First-principles data

DFT (r2SCAN) predicts that monoclinic Cs2PtC2O6 (No. 12) has a per-atom electron population of the occupied Cs(5p) states of 6.0, a normalized first moment of the occupied Cs 5p projected density of states about the VBM of -7.51 eV, a per-atom electron population of the occupied Pt(5d) states of 8.4, a normalized first moment of the occupied Pt 5d projected density of states about the VBM of -1.77 eV, a per-atom electron population of the occupied C(2p) states of 1.4 and a normalized first moment of the occupied C 2p projected density of states about the VBM of -7.25 eV.